{"compound": "Hf3ZrS8", "space_group": "Pmmm", "method": "PBEsol", "density of states within about 0.4 eV of the Fermi level [states/eV per atom]": 0.233}
{"compound": "AlIr2Cu21", "space_group": "P2/m", "method": "HSE12", "density of states within about 0.4 eV of the Fermi level [states/eV per atom]": 0.225}
{"compound": "Ti4Co2AgIn4", "space_group": "P2/m", "system": "+2.4% biaxial strain in the (001) plane", "method": "r2SCAN", "remark": "doubtful: the average over energy may be far from the value at the Fermi level itself, and can even change the other way", "density of states within about 0.4 eV of the Fermi level [states/eV per atom]": 0.652}
{"compound": "Mg2Hf2SbAs", "space_group": "Cmcm", "system": "+1% (001) biaxial strain", "method": "PBEsol", "density of states within about 0.4 eV of the Fermi level [states/eV per atom]": 0.418, "energy relative to the unstrained cell [meV/atom]": 2.568, "mean in-plane stress, positive in tension [GPa]": 1.932}
{"compound": "La4Ni6Au2SiGe7", "space_group": "I-42m", "system": "+2% (001) biaxial strain", "method": "PBEsol", "density of states within about 0.4 eV of the Fermi level [states/eV per atom]": 0.566, "mean in-plane stress, positive in tension [GPa]": 3.075}
{"compound": "VRhPd6", "space_group": "P4/mmm", "method": "LDA", "density of states within about 0.4 eV of the Fermi level [states/eV per atom]": 1.378, "largest spin moment on one atom [μB]": 0.375}
{"compound": "NbS2", "space_group": "Pa-3", "method": "optPBE-vdW", "density of states within about 0.4 eV of the Fermi level [states/eV per atom]": 1.030, "shear modulus (Hill average) [GPa]": 33.96, "Young's modulus (Hill average) [GPa]": 92.85, "energy relative to the R3m structure [meV/atom]": 395.9, "Poisson's ratio (Hill average)": 0.367, "longitudinal speed of sound in a polycrystal [km/s]": 5.966}
{"compound": "FeCoRuGe", "space_group": "P3m1", "system": "P3m1 ordering, 33% unlike pairs", "method": "HISS", "density of states within about 0.4 eV of the Fermi level [states/eV per atom]": 0.210, "spin polarisation near the Fermi level [%]": 41.71, "largest spin moment on one atom [μB]": 3.507}
{"compound": "SrCo2GeP", "space_group": "Cm", "method": "LDA", "density of states within about 0.4 eV of the Fermi level [states/eV per atom]": 0.762, "largest spin moment on one atom [μB]": 0.003}
{"compound": "TiNb2AlC2", "space_group": "P6_3/mmc", "system": "shear strain of +3.38% between the [1-100] and [0001] directions", "method": "PBEsol", "density of states within about 0.4 eV of the Fermi level [states/eV per atom]": 0.302, "energy relative to the unstrained cell [meV/atom]": 7.269, "shear stress [GPa]": 5.354}
{"compound": "WTi3Se8", "space_group": "P-6m2", "method": "HSE06+D3(BJ)", "density of states within about 0.4 eV of the Fermi level [states/eV per atom]": 0.178}
{"compound": "NbVTi4Si2C8", "space_group": "Pm", "method": "HSEsol", "density of states within about 0.4 eV of the Fermi level [states/eV per atom]": 0.226}
{"compound": "Fe2PtPd4Ni5", "space_group": "Pm", "method": "SCAN", "density of states within about 0.4 eV of the Fermi level [states/eV per atom]": 0.766, "spin polarisation near the Fermi level [%]": -61.01, "largest spin moment on one atom [μB]": 3.312}
{"compound": "TaTiIr10", "space_group": "Pmmm", "system": "-2% (001) biaxial strain", "method": "PBEsol", "density of states within about 0.4 eV of the Fermi level [states/eV per atom]": 0.733, "energy relative to the unstrained cell [meV/atom]": 23.67, "mean in-plane stress, positive in tension [GPa]": -13.37}
{"compound": "InBi4Se7", "space_group": "P-3m1", "system": "-2% (0001) biaxial strain", "method": "r2SCAN-L", "remark": "doubtful: the average over energy may be far from the value at the Fermi level itself, and can even change the other way", "density of states within about 0.4 eV of the Fermi level [states/eV per atom]": 0.228}
{"compound": "Ca4La4Sb3As", "space_group": "Amm2", "system": "cell parameters taken from Ba4La4Sb3As", "method": "HSE06", "density of states within about 0.4 eV of the Fermi level [states/eV per atom]": 0.620}